DFT results

## clean (111) surface of copper in comparison with amorphous Ta<sub>2</sub>O<sub>5</sub> bearing 4.7 OH per square nanometer, initial uptake of HfCl4 after the inhibitor trimethoxy(propyl)silane (100 Pa; a layer with a one-molecule gap in each cell wherever it stays), precursor at 10 Pa
transition-state theory on optB88-vdW//r2SCAN+rVV10 (no better than guessing on published processes) results
remark: r2SCAN+rVV10 missed its lab check on sticking probabilities; first steps on ideal surfaces, not a film's selectivity; one patch of a glass that a learned potential made; the limits are for a further step that takes 1 s or no time; the slab has a lower form; this approach missed its lab check on selectivity; uptake on Ta2O5 may be too high
lower bound on the base-10 logarithm of the uptake rate on Cu(111) relative to Ta<sub>2</sub>O<sub>5</sub> at 150 °C: -8.1
lower bound on the base-10 logarithm of the uptake rate on Cu(111) relative to Ta<sub>2</sub>O<sub>5</sub> at 250 °C: -9.6
upper limit of log10(R_Cu(111)/R_Ta<sub>2</sub>O<sub>5</sub>) for uptake at 150 °C: 0.0
upper limit of log10(R_Cu(111)/R_Ta<sub>2</sub>O<sub>5</sub>) for uptake at 250 °C: 0.0